{"compound": "ferroelectric orthorhombic hafnium oxide", "system": "Mg at the Hf position (MgHf), charge -1, spin 1/2, about C1 symmetry, nucleus: Mg with 6 O at 2.10 to 2.22 Å, part of the defect, 2.11 Å from the atom with the most spin", "method": "DD-PBE0 on HSE06 geometries", "remark": "this charge is never the stable one; the electron may be partly the host's own", "²⁵Mg quadrupolar coupling constant C_Q [MHz]": 4.87, "spin density integrated over the atom's Voronoi cell [electrons]": -0.004}
{"compound": "a 6-atom Nb cluster on bare Si(100), with buckled dimers (p(2×2))", "system": "lowest form found, unreacted with the surface", "method": "r2SCAN+rVV10", "remark": "this method missed its lab check; an atom lies within the surface; the intact adatom is only metastable; rests on an intact structure that is metastable against reacting with the surface; the program warned about an electronic state; the flat form isn't level", "per-atom dissociation energy of the supported cluster into isolated adatoms [eV]": 0.40}
{"compound": "reaction SiF2I2* → SiF2I* + I* on Si-terminated ZrSi2(021) (axes c < a < b)", "method": "r2SCAN+rVV10//rev-vdW-DF2", "remark": "not checked against measurements", "reaction energy relative to isolated adsorbed species, without coadsorbate interactions [eV]": -1.93}
{"compound": "P substituting for Si at the coincidence interface of tetragonal MoSi2(110) with TiN(001)", "system": "one solute atom per 1.06 nm², matched at 6:12 surface cells, rotated by 1.7°, TiN strained by 2.7% and -3.8%", "method": "RPBE", "remark": "the same calculation in r2SCAN missed its lab check; an idealized interface, with no sites tried inside the TiN", "ΔW_sep per solute atom (Rice-Wang), solute on the TiN fracture surface, negative for embrittlement [eV]": 1.58}
{"compound": "wurtzite gallium nitride", "space_group": "No. 186", "system": "Mn–Si defect pair (MnGa–SiGa), charge +1, spin 2, about Cs symmetry, nucleus: N with 1 Mn at 1.94 Å and 3 Ga at 1.95 to 1.98 Å, 1.94 Å from the atom with the most spin", "method": "DFT-HSE06", "¹⁴N isotropic hyperfine coupling constant [MHz]": -2.33, "nitrogen-14 anisotropic hyperfine parameter (A∥ − a)/2 [MHz]": -1.39, "e²Qq/h (¹⁴N) [MHz]": 0.82, "η_EFG": 0.19, "spin density integrated over the atom's Voronoi cell [electrons]": -0.051, "atomic s spin population ρ_s (PAW sphere) [electrons]": -0.005}
{"compound": "BN", "space_group": "P63mc", "system": "wurtzite structure, in tension along [0001], other stresses relaxed", "method": "DFT-r2SCAN", "lateral strain in the [2-1-10] direction at 12.5% elongation [%]": -0.9}
{"compound": "polar orthorhombic (Pca21) ZrO2 with La on 6.25% of the cation sites and compensating vacancies on 1.56% of the O sites", "system": "(001) film at 0% biaxial strain, one quasi-random Zr30La2O63 cell, uniform polarization reversal through the tetragonal structure", "method": "DFT-r2SCAN", "remark": "not checked against measurements", "ferroelectric switching energy barrier [meV per formula unit]": 42.7, "energy of the polarization-reversed state with respect to the starting state, for a fixed dopant arrangement [meV per formula unit]": 37.7, "spontaneous polarisation along c, taken as half the switched charge [μC/cm²]": 43.2}
{"compound": "reaction Si2Cl6* → 2 SiCl3* on Si-terminated CoSi2(111) precovered with 0.7 iPr-dad per nm²", "system": "1.49 nm² cell, iPr-dad: 1,4-diisopropyl-1,4-diazabutadiene", "method": "harmonic transition-state theory on optB88-vdW//rev-vdW-DF2", "remark": "the same calculation in rev-vdW-DF2 missed its lab check on clean surfaces' barriers; only an estimate, as no saddle converged; may be too fast, as any rise to the separated fragments isn't counted", "log10 of the forward rate coefficient in s⁻¹ at 200 °C": -0.2, "log10 of the forward rate coefficient in s⁻¹ at 300 °C": 2.0, "log10 of the forward rate coefficient in s⁻¹ at 400 °C": 3.5, "log10 of the reactive sticking coefficient at 300 °C, neglecting site blocking by the layer": -7.3}
{"compound": "Ge(111) with a single hydrogen atom chemisorbed on each first-layer germanium atom", "system": "etch step (*Ge)2Ge(OH)2 + H2O(g) + NH3(g) → (*Ge)Ge(OH)3 + *GeH + NH3(g) (H2O breaking the Ge-Ge back bond, with NH3 as the proton's relay; once the site has reacted with 1 H2O), periodic slab with a lateral area of 1.25 nm²", "method": "r2SCAN+rVV10", "remark": "this method missed its lab check on barriers; a higher saddle may lie on the way; the saddle covers only a later part of the step", "activation energy E_a with respect to the adsorbed reactant state [eV]": 1.90, "transition-state energy relative to the separated reactants [eV]": 0.91}
{"compound": "As2Se3 (amorphous)", "system": "reaction As-Se + HCl → As-Cl + H-Se of one molecule with one As-Se bond, at one 2.4 Å bond picked as typical, with the attacked As bonded to 3 Se, and the leaving Se to 1 Se and 1 As at an angle of 97° to the bond", "method": "transition-state theory on r2SCAN+rVV10", "remark": "not checked against measurements; a learned potential made the glass; other bonds change too; the highest of 2 saddles; no tunnelling or back reaction", "log₁₀(k_0/s⁻¹) at 25 °C, with the zero-point term absorbed into the prefactor k_0": 12.8, "log10 of the rate constant in s⁻¹ from the pre-reaction complex at 400 °C": 3.2, "log₁₀(k_0/s⁻¹) at 400 °C, with the zero-point term absorbed into the prefactor k_0": 12.9, "log10 of the rate constant in s⁻¹ from the pre-reaction complex at 900 °C": 7.3, "log₁₀(k_0/s⁻¹) at 900 °C, with the zero-point term absorbed into the prefactor k_0": 12.9}
{"compound": "bare Pt(111)", "system": "O atom (in C5MoO5; bonded to C; O-C 1.16 Å; one of 3 alike) of reacted Mo(CO)6 (split into C5MoO5 (on Pt) and CO (on Pt)), coverage 0.94 per nm²", "method": "PBEsol ΔSCF on r2SCAN+rVV10 geometries", "remark": "its lab check passed, but had no case like this; other products may be lower", "O 1s core-level binding energy relative to E_F (calibrated against one experimental peak) [eV]": 531.06}
{"compound": "uncovered (111) face of copper", "system": "C atom (in C11H10Co2O5; bonded to 2 C and 2 Co) of the adsorbed product of the step CCTBA → CO* + C11H10Co2O5* (CCTBA dissociates at its Co-C bond), at a coverage of 1.14/nm²", "method": "PBEsol ΔSCF on r2SCAN+rVV10 geometries", "remark": "its lab check passed, but had no case like this; the product may have lower forms", "C 1s core-level binding energy relative to E_F (calibrated against one experimental peak) [eV]": 284.13}